CuO2Zn in P3m1, no. 156
functional: SevenNet-l3i5 (machine-learned potential)
bulk modulus K: 110 GPa

Hg6S5Se in C222, no. 21
functional: DFT (r2SCAN)
E_f: -0.23 eV/atom

NbNiPt in Pma2, no. 28
functional: DFT (LDA)
magnetic moment: 0.00 μB/atom

Ba2Cu2NiO2Se2 in I4/mmm, no. 139
functional: DFT (r2SCAN)
magnetic moment: 0.10 μB/atom

NbSn4Ta in I422, no. 97, +4.5% biaxial strain in the (110) plane
functional: HSE12s
computed band gap: 0.00 eV

cubic Ba2BiO6Ta, at 5 GPa
functional: PET-OMat-S (machine-learned potential)
volume per atom: 15.8 Å3/atom

Ag8Co in I4/mmm, no. 139
functional: SevenNet-l3i5 (machine-learned potential)
remark: not the ground state
volume per atom: 17.4 Å3/atom

AlSr6Zn in Fmmm, no. 69
functional: DFT (r2SCAN)
volume per atom: 42.7 Å3/atom

Ge5S8Sn3 in Cm, no. 8, Cm order with 12% unlike pairs
functional: MACE-MPA-0 (machine-learned potential)
volume per atom: 22.7 Å3/atom

Co3Si in Cmcm, no. 63
functional: WC
DOS within ~0.2 eV of EF: 0.709 states/eV per atom
spin polarization ratio near the Fermi energy: -35.11 %
highest spin magnetic moment among all atomic sites: 1.549 μB

GaLu4Mg3 in P4/mmm, no. 123
functional: PBEsol+SOC
DOS within ~0.2 eV of EF: 0.843 states/eV per atom

Ba3FeO9Ta2 in P-3m1, no. 164
functional: DFT (r2SCAN)
E_f: -3.06 eV/atom

HfO6Pb2Sr in F-43m, no. 216
functional: GAM
electron effective mass m*: 0.37 mₑ

GeRe8 in I4/mmm, no. 139
functional: BEEF-vdW
volume per atom: 15.1 Å3/atom

O6Pb2ScTa in P4/mbm, no. 127
functional: SevenNet-l3i5 (machine-learned potential)
volume per atom: 13.8 Å3/atom

CaP2S4 in I4/m, on the lattice of CaB2S4
functional: DFT (PBEsol)
computed band gap: 0.00 eV